m-HfO2, Zr–Cu complex (Zr(Hf)–Cu(i)), charge +2, spin 1/2, about C1 symmetry, nucleus: Hf with 7 O at 2.04 to 2.23 Å and 1 Cu at 2.55 Å, 2.55 Å from the atom with the most spin, the higher in isotropic coupling's size of 2 such; PBEsol on HSE06 geometries (remark: hardly checked against measurements for such a metal; the isotropic part lacks core polarization); isotropic ¹⁷⁷Hf hyperfine coupling a: -5.36 MHz; axial ¹⁷⁷Hf hyperfine coupling b (A∥ = a + 2b): -0.24 MHz